Computed values

ZrSi5C4Ge2 in P3m1
functional: r2SCAN meta-GGA
E_form: 0.13 eV atom⁻¹

CaAgI5Br in P1, on the lattice of SrAgI5Br
functional: HSE12s
remark: doubtful: the average over energy may be far from the value at the Fermi level itself, and can even change the other way
electronic density of states near the Fermi level (within about 0.2 eV): 0.611 states/eV per atom

ZrTa2Nb3 in P4/mmm
functional: HSE03
calculated band gap: 0.00 eV

CsBeAs in P-6m2
functional: DFT (PBEsol)
calculated minimum direct energy gap: 0.950 eV

In2Al5P3As4 in R3m
functional: r2SCAN+D4
electron effective mass m*: 0.34 m0

ZnCdCl4 in P2221
functional: DD-RSH-CAM
calculated band gap: 6.88 eV

AlNO4 in I-4
functional: HSE06@PBE
calculated band gap: 8.11 eV

PbGe2Br6 in C2/m
functional: r2SCAN meta-GGA
remark: doubtful
directional harmonic mean hole mass ⟨1/mh*⟩⁻¹: 4.705 m0

Al4PAsSb2 in P-4m2
functional: DFT (PBEsol)
E_form: -0.26 eV atom⁻¹

CaGa3Al in I4mm
functional: DFT (PBEsol)
mean atomic volume: 19.9 Å^3/atom

Hf2Ge in I4/mcm, shear strain of +1.5% between the [001] and [110] directions
functional: r2SCAN meta-GGA
electronic density of states near the Fermi level (within about 0.2 eV): 0.326 states/eV per atom
ΔE vs. the undeformed cell: 1.602 meV per atom
σ_shear: 1.790 GPa

MnFe2Ga3 in Cmmm
functional: r2SCAN meta-GGA
electronic density of states near the Fermi level (within about 0.4 eV): 0.394 states/eV per atom
maximum spin magnetic moment on a single atom: 3.337 Bohr magnetons

Pd5CdP in P4/mmm
functional: r2SCAN+rVV10+SOC
E_form: -0.49 eV atom⁻¹

YP5 in P21/m, -0.8% uniaxial strain parallel to [010]
functional: DFT (PBEsol)
ΔE vs. the undeformed cell: 0.590 meV per atom
uniaxial normal stress (compression negative): -1.206 GPa

Rb2GaH5 in I4mm
functional: DFT (PBEsol)
directional harmonic mean hole mass ⟨1/mh*⟩⁻¹: 0.906 m0

Na2TlInF6 in R3, shear strain of +1.5% between the [0001] and [11-20] directions
functional: r2SCAN meta-GGA
ΔE vs. the undeformed cell: 0.148 meV per atom
σ_shear: 0.198 GPa

MgScNi in Cmcm
functional: r2SCAN meta-GGA
electronic density of states near the Fermi level (within about 0.2 eV): 0.678 states/eV per atom
ħω_p (directional average): 4.358 eV
product of resistivity and electron mean free path, averaged over directions: 12.16 10⁻¹⁶ Ω m²

Ta2PtTi3 in R-3m
functional: PET-OMat-S (machine-learned potential)
bulk modulus B0: 153 GPa

VMoSb4 in Cm
functional: DFT (PBEsol)
E_form: -0.10 eV atom⁻¹

BeZnSn2P2As2 in P1
functional: r2SCAN meta-GGA
remark: doubtful
electron effective mass m*: 0.24 m0

LiZrIrPb in F-43m
functional: RPA@r2SCAN
E_form: -0.58 eV atom⁻¹

YScInAl in P4mm
functional: HSE06 hybrid DFT
remark: without LO-TO splitting
top zone-centre optical mode: 242 cm-1

H3OI in R3m
functional: HSE06+BSE
electron–hole binding energy of the lowest direct excitonic state: 0.584 eV
lowest dipole-allowed exciton energy: 4.388 eV
refractive index at 589 nm including excitonic effects: 1.910

Pd3Se2 in R32, pressurized to 2.5 GPa
functional: MGGAC
calculated band gap: 0.00 eV